ordered Ge1.5Si1.5N4 (C2), neutral missing nitrogen atom (site 3 of 4), calculated in a cell of 28 atoms; GGA-PBE (remark: doubtful); total spin moment per cell 1 μB
LaTeCl (Pnma), neutral missing tellurium atom, calculated in a cell of 24 atoms; GGA-PBEsol (remark: doubtful: the moment doesn't fit the electron count, so bands are partly filled on this k-mesh); total spin moment per cell 0.874 μB; largest single-site spin moment (m_max) 0.056 μB
ordered CdS0.5Se0.5 (P3m1), neutral missing cadmium atom (next to 4 S), calculated in a cell of 32 atoms; r²SCAN (remark: doubtful: the moment doesn't fit the electron count, so bands are partly filled on this k-mesh); total spin moment per cell 1.559 μB; largest single-site spin moment (m_max) 0.208 μB
cubic perovskite strontium titanate, bismuth-for-titanium substitution, 12.5% Bi-doped; GGA-PBE (remark: doubtful); total spin moment per cell 0.407 μB; largest single-site spin moment (m_max) 0.057 μB
BiSbTe3, neutral tellurium on the bismuth site in a sheet, calculated in a cell of 20 atoms; r²SCAN (remark: doubtful); total spin moment per cell 0.058 μB; largest single-site spin moment (m_max) 0.015 μB
ordered GeS0.5Se1.5 (C2), arsenic-for-selenium substitution (site 1 of 2), 16.7% As-doped; GGA-PBEsol (remark: doubtful: this method may have relaxed the cell to another structure than the given one); total spin moment per cell 0.000 μB; largest single-site spin moment (m_max) 0.000 μB
zinc-blende AlAs (F-43m), Te substituting for As, 1 in 16; PBE0 (remark: doubtful); total spin moment per cell 0.000 μB; largest single-site spin moment (m_max) 0.000 μB